Calculated properties

formula & space group & system & method & result \\
\hline
Zr(SeO3)F2 & Pnma & - & r²SCAN & net spin moment 0.0 μ_B/atom \\
NbMo₂Al & P4₂/mmc & - & r2SCAN+rVV10 & lowest Drude plasma frequency in any crystal direction 2.69 eV; largest principal plasma frequency 3.54 eV; square root of the Fermi-surface average of v_F² 3.14 10⁵ m/s; resistivity scaling figure of merit ρ_0 × λ 20.4 10⁻¹⁶ Ω m²; resistivity × electron MFP, best axis 17.1 10⁻¹⁶ Ω m²; ρ_0λ along the worst transport axis 22.5 10⁻¹⁶ Ω m² \\
BaBi₂O₄ & Cmme & - & r²SCAN & volume per atom 19 Å³ per atom \\
OsSbS & P21/c & element: Sb & r2SCAN, harmonic & r2SCAN-calculated lowest optical vibrational frequency at Γ (minus sign for imaginary modes) 110 cm⁻¹; highest q = 0 phonon frequency from the analytic part of the r2SCAN dynamical matrix 430 cm⁻¹; r2SCAN frequency of the softest cell-doubling mode (imaginary shown as negative) 71 cm⁻¹; frequency of the most unstable phonon mode from r2SCAN (negative, or 0 if all modes are stable) 0 cm⁻¹; maximum phonon frequency (r2SCAN) 430 cm⁻¹; centre of gravity of the r²SCAN vibrational density of states 224 cm⁻¹ \\